DFT results

According to HSE06, Ba6Au2N (space group P21/c) has a computed Eg of 0.00 eV.

According to HSE06, Gd2SnS5 (space group Pbam) has a computed Eg of 0.86 eV.

According to HSE06, CaPt2ZnSi (space group No. 129) has a computed Eg of 0.00 eV.

According to HSE06, WMoTe3Se (space group No. 156) has a computed Eg of 0.36 eV.